Computed values

At the ωB97M-V//r2SCAN+rVV10 level, the reaction Ge(acac)4* + 4 H* (on O) → Ge vacancy holding 4 H + Ge(acac)4(g) at a top Ge atom (originally bonded to 5 O) on bare rutile-phase GeO2(110) slab (A = 1.43 nm² per surface cell) (remark: not checked against measurements; crowded by its periodic images; sensitive to the slab's thickness) shows an energy change on desorption of the etch product of 3.74 eV.